Computed values

crystal & space group & method & result \\
\hline
CaGe2Pd2 & I4/mmm & DFT-r2SCAN & root-mean-square band velocity at EF 6.58 10⁵ m/s \\
IrLuSi & Pnma & DFT-r2SCAN & root-mean-square band velocity at EF 3.73 10⁵ m/s; ratio of the second-smallest to the smallest plasma frequency 1.3 \\
Mn2PPt4 & I4/mmm & DFT-r2SCAN & root-mean-square band velocity at EF 6.10 10⁵ m/s \\
pentaniobium trisilicide & I4/mcm & DFT-r2SCAN & root-mean-square band velocity at EF 4.73 10⁵ m/s \\